MgTiRuSn in No. 216 / r2SCAN meta-GGA / net spin moment 0.0 μB/atom
sodium trititanate in No. 11 / r2SCAN+U / net spin moment 0.0 μB/atom
magnesium phosphide in No. 224 / r2SCAN meta-GGA / net spin moment 0.0 μB/atom
TiW2 in I4/mmm / r2SCAN meta-GGA / net spin moment 0.0 μB/atom